MACE-MPA-0 (machine-learned potential) predicts that Co₇Zr₄Ge₆ (space group Im-3m, cubic) (uniaxial strain ∥ [001]: +1.5%) has a strain energy per atom of 2.112 meV/atom and an axial stress under uniaxial loading (tensile positive) of 3.088 GPa.

rev-vdW-DF2 predicts that PtTi₂Se₂Te₄ (space group P3m1, trigonal) (-4.5% uniaxial deformation along [11-20], cell otherwise fixed) has a strain energy per atom of 15.02 meV/atom and an axial stress under uniaxial loading (tensile positive) of -4.356 GPa.

PET-OMat-S (machine-learned potential) gives monoclinic potassium chromium trifluoride (under biaxial strain of -2.4% in the (001) plane, other dimensions fixed) a strain energy per atom of 7.695 meV/atom and a mean in-plane stress (negative in compression) of -3.564 GPa.

EAM (force field) gives Au₇Pd (space group Cmmm, orthorhombic) (-3% uniaxial deformation along [100], cell otherwise fixed) a strain energy per atom of 11.70 meV/atom and an axial stress under uniaxial loading (tensile positive) of -7.919 GPa.

GFN1-xTB (tight binding) gives Mo₂WNbS₈ (space group P3m1, trigonal) (+0.75% biaxial strain parallel to (0001)) a strain energy per atom of 1.234 meV/atom and a mean in-plane stress (negative in compression) of 1.410 GPa.

GFN1-xTB (tight binding) gives NiCoSi₂ (space group Pmn2₁, orthorhombic) (-1% biaxial strain parallel to (001)) a strain energy per atom of 1.393 meV/atom and a mean in-plane stress (negative in compression) of -2.100 GPa.

PET-OMAD-S (machine-learned potential) predicts that NiSi₃P₄ (space group I-42m, tetragonal) (uniaxial strain ∥ [110]: +3%) has a strain energy per atom of 5.582 meV/atom and an axial stress under uniaxial loading (tensile positive) of 3.527 GPa.

LDA predicts that AgNaSe (space group P4/nmm, tetragonal) (under biaxial strain of +1.5% in the (001) plane, other dimensions fixed) has a strain energy per atom of 2.518 meV/atom and a mean in-plane stress (negative in compression) of 1.422 GPa.

MACE-MPA-0 (machine-learned potential) gives PbSnAg₅O₆ (space group P312, trigonal) (-2.25% uniaxial deformation along [11-20], cell otherwise fixed) a strain energy per atom of 3.086 meV/atom and an axial stress under uniaxial loading (tensile positive) of -2.997 GPa.

PBE gives ZrHf (space group P-6m2, hexagonal) (+2% biaxial strain parallel to (0001)) (remark: doubtful) a strain energy per atom of 10.19 meV/atom.

MACE-MPA-0 (machine-learned potential) gives FeCdTe₂ (space group P-4m2, tetragonal) (+2% biaxial strain parallel to (001)) a strain energy per atom of 3.463 meV/atom and a mean in-plane stress (negative in compression) of 0.865 GPa.

PET-OMat-S (machine-learned potential) gives PdNiGeSi (space group Pmc21) (+2.4% uniaxial strain along [100], other dimensions held) a strain energy per atom of 3.649 meV/atom and an axial stress under uniaxial loading (tensile positive) of 3.367 GPa.